compound; space group; system; functional; remark; result
monoclinic ordered In₀.₅Ga₀.₂₅Al₀.₂₅P; Pm, monoclinic; germanium substitutional on phosphorus (site 3 of 8), 1/16 substitution; r2SCAN+rVV10; doubtful; "cell spin magnetic moment 0.386 Bohr magnetons; largest local spin magnetic moment μ_spin 0.086 Bohr magnetons"
trigonal ZnS; P3m1, trigonal; iridium substitutional on zinc (site 5 of 8), 1/24 substitution; PBEsol; -; cell spin magnetic moment 2.993 Bohr magnetons
rhombohedral KSbP₂O₈; R3̄, rhombohedral; nitrogen substitutional on oxygen (4-fold site), 1/32 substitution; TASK; -; "cell spin magnetic moment 1 Bohr magnetons; largest local spin magnetic moment μ_spin 0.614 Bohr magnetons"
RbAgH2Br4; I222; S substituting for Br, 1 in 16; r2SCAN+D4; -; cell spin magnetic moment 1 Bohr magnetons
orthorhombic SrCuBiS₃; Cmcm, orthorhombic; neutral bismuth-site vacancy, 36 atoms per supercell; SCAN+rVV10; -; "cell spin magnetic moment 3 Bohr magnetons; largest local spin magnetic moment μ_spin 0.285 Bohr magnetons"
Sn3S4Se2; -; P substituting for Se in a sheet, 25% P; r²SCAN; doubtful; "cell spin magnetic moment 0.333 Bohr magnetons; largest local spin magnetic moment μ_spin 0.084 Bohr magnetons"
delafossite YCuO₂; R3̄m, rhombohedral; niobium substitutional on copper, x_Nb = 14.3%; HSE06; -; cell spin magnetic moment 2 Bohr magnetons
rhombohedral InAl₂N₃; R3, rhombohedral; tin substitutional on aluminum (site 2 of 2), 1/8 substitution; LDA; doubtful; "cell spin magnetic moment 0.119 Bohr magnetons; largest local spin magnetic moment μ_spin 0.023 Bohr magnetons"
monoclinic In₇P₂Sb₅; Cm, monoclinic; neutral indium-on-antimony antisite (site 4 of 5), 42 atoms per supercell; PBEsol; doubtful; "cell spin magnetic moment 0.356 Bohr magnetons; largest local spin magnetic moment μ_spin 0.040 Bohr magnetons"
orthorhombic SeO₂; P2₁2₁2₁, orthorhombic; phosphorus substitutional on oxygen (1-fold site), 1/16 substitution; r2SCAN+rVV10; -; "cell spin magnetic moment 1 Bohr magnetons; largest local spin magnetic moment μ_spin 0.484 Bohr magnetons"
rhombohedral MgSnGe₂O₆; R3, rhombohedral; bismuth substitutional on germanium (site 2 of 2), 1/8 substitution; PBEsol; doubtful; "cell spin magnetic moment 0.471 Bohr magnetons; largest local spin magnetic moment μ_spin 0.029 Bohr magnetons"
MgO2; Pa-3; Na substituting for Mg, 1 in 16; r2SCAN+D3(BJ)-ATM; -; "cell spin magnetic moment 1 Bohr magnetons; largest local spin magnetic moment μ_spin 0.061 Bohr magnetons"